Calculated properties

With r2SCAN, we obtain for indium-site cadmium (site 1 of 3) in In3GaAl3N7 in Cm (1 in 6) (remark: doubtful: the moment doesn't fit the electron count, so bands are partly filled on this k-mesh) a net magnetic moment of the simulation cell (spin only) of 0.507 μB and a largest on-site spin moment of 0.254 μB.

With rVV10, we obtain for nitrogen-site nickel in PtN2 in Pa-3 (1 in 16) a net magnetic moment of the simulation cell (spin only) of 1 μB and a largest on-site spin moment of 0.470 μB.

Calculations on a neutral vacancy on the iron sublattice in FeCo3Si4 in R3 (32-atom cell) with r²SCAN+rVV10 (remark: doubtful) yield a net magnetic moment of the simulation cell (spin only) of 3.519 μB.

With HSE06, we obtain for As substituting for Se in a sheet of Sn3S4Se2 (25% As) (remark: doubtful: the k-mesh, or the interpolation on it, may be too coarse) a net magnetic moment of the simulation cell (spin only) of 0.000 μB and a largest on-site spin moment of 0.000 μB.

With LDA, we obtain for silicon-site silver in wadsleyite (Mg2SiO4) in Imma (1 in 8) a net magnetic moment of the simulation cell (spin only) of 2.916 μB and a largest on-site spin moment of 0.732 μB.

Calculations on a neutral vacancy on the oxygen sublattice (next to 4 Nd) in pyrochlore Nd2Pt2O7 (44-atom cell) with PBEsol (remark: doubtful) yield a net magnetic moment of the simulation cell (spin only) of 25.78 μB and a largest on-site spin moment of 2.952 μB.

Calculations on silver-site niobium (5-fold site) in Ag6SiSO8 in I41/amd (1 in 12) with N12 (remark: doubtful: the moment doesn't fit the electron count, so bands are partly filled on this k-mesh) yield a net magnetic moment of the simulation cell (spin only) of 0.503 μB and a largest on-site spin moment of 0.410 μB.

Calculations on silicon-site nitrogen (site 2 of 4) in SnSi2 in P2/m (1 in 16) with PBE0 (remark: doubtful) yield a net magnetic moment of the simulation cell (spin only) of 0.500 μB and a largest on-site spin moment of 0.218 μB.

Calculations on a neutral vacancy on the zinc sublattice in Rb2Zn2OS2 in C2/m (28-atom cell) with GAM (remark: doubtful: the moment doesn't fit the electron count, so bands are partly filled on this k-mesh) yield a net magnetic moment of the simulation cell (spin only) of 1.838 μB and a largest on-site spin moment of 0.581 μB.

With r²SCAN+D4, we obtain for a neutral oxygen interstitial in Rb4CuSi2O7 in P-1 (28-atom cell) a net magnetic moment of the simulation cell (spin only) of 2 μB and a largest on-site spin moment of 0.619 μB.

Calculations on Ni substituting for Si in orthorhombic ZnSiN2 in Pna21 (1 in 8) with PBEsol yield a net magnetic moment of the simulation cell (spin only) of 2 μB and a largest on-site spin moment of 1.053 μB.

Calculations on antimony-site silicon in SrCaSb in I4/mmm (1 in 10) with B1WC yield a net magnetic moment of the simulation cell (spin only) of 1 μB and a largest on-site spin moment of 0.018 μB.

With r2SCAN, we obtain for S substituting for F in Ag2H2OFI in P21 (1 in 4) a net magnetic moment of the simulation cell (spin only) of 1 μB and a largest on-site spin moment of 0.316 μB.

With MGGAC, we obtain for a neutral vacancy on the indium sublattice (site 3 of 8) in ordered InP0.625As0.375 in P3m1 (48-atom cell) (remark: doubtful: the moment doesn't fit the electron count, so bands are partly filled on this k-mesh) a net magnetic moment of the simulation cell (spin only) of 1.953 μB and a largest on-site spin moment of 0.355 μB.

With PBEsol, we obtain for a neutral vacancy on the aluminum sublattice in GaAlS3 in Pnma (40-atom cell) (remark: doubtful: the moment doesn't fit the electron count, so bands are partly filled on this k-mesh) a net magnetic moment of the simulation cell (spin only) of 0.894 μB and a largest on-site spin moment of 0.143 μB.

Calculations on aluminum-site tin (site 1 of 3) in ordered In0.625Al0.375As in R3m (1 in 9) with LDA (remark: doubtful) yield a net magnetic moment of the simulation cell (spin only) of 0.236 μB and a largest on-site spin moment of 0.044 μB.

With LDA, we obtain for cadmium-site copper (next to 3 S and 1 Se) in ordered Mg0.25Cd0.75S0.75Se0.25 in P1 (1 in 12) a net magnetic moment of the simulation cell (spin only) of 1 μB and a largest on-site spin moment of 0.313 μB.

With PBEsol+U, we obtain for lutetium-site cerium in M'-type LuTaO4 (1 in 4) a net magnetic moment of the simulation cell (spin only) of 1 μB and a largest on-site spin moment of 0.977 μB.